First-principles data

| Crystal | Space group | System | Method | Formation enthalpy [eV/atom] |
|---|---|---|---|---|
| Ca₂ZrO₃ | Pm | - | DFT (r2SCAN) | -3.08 |
| Zn₃O₂S | P2₁ | - | r²SCAN+rVV10 | -1.38 |
| BaPdO₂ | Pnma | - | DFT (r2SCAN) | -1.83 |
| TiMoPt₂ | Cmcm | - | DFT-PBEsol | -0.68 |
| Co2O3 | R-3c | - | DFT (r2SCAN) | -1.32 |
| TiWF6 | P-1 | - | DFT (r2SCAN) | -2.93 |
| PdPS | Pbcn | - | r²SCAN+rVV10 | -0.51 |
| NbBi₂Sb | P1̄ | - | r²SCAN+rVV10 | -0.10 |
| Au₂MoS₄ | P1̄ | - | r²SCAN+rVV10 | -0.43 |
| Mn3As | Pm-3n | - | DFT (r2SCAN) | -0.10 |
| AuSiNS | Pccn | - | r²SCAN+rVV10 | -0.65 |
| GaNbWS₅ | P1 | no spin | r²SCAN+rVV10 | -0.97 |